revPBE run on Ag3Au, (111)-cut slab, ca. 9 Å thick, outermost gold exchanged for antimony (remark: doubtful) finished: density of states within about 0.2 eV of the Fermi level = 0.495 states/eV per atom
LDA run on Ag2NiSn in P4/nmm finished: density of states within about 0.2 eV of the Fermi level = 0.453 states/eV per atom
PBE run on TiSiGe in P2/c, (001) surface plane, 6.0 Å thick finished: density of states within about 0.2 eV of the Fermi level = 0.688 states/eV per atom
PW91 run on NbRuCoAl in P4mm, (110) surface plane, 8.7 Å thick (remark: doubtful) finished: density of states within about 0.2 eV of the Fermi level = 0.493 states/eV per atom